Computed values

Calculations on a substrate-free ZrO₂ film with a thickness of 12 cation layers, cut parallel to the (011) plane of the polar Pca21 crystal (polarization along c, 1 F⁻ adsorbed on the positive surface and 1 O replaced by F on the negative surface per 38 Å² cell) with r²SCAN+rVV10 (remark: not checked against measurements) yield a surface stress along the cell's 5.27 Å edge (positive if tensile) of -0.10 N/m, a surface stress perpendicular to the cell's 5.27 Å edge (positive if tensile) of 3.70 N/m and a magnitude of the shear surface stress along the cell's 5.27 Å edge of 0.02 N/m.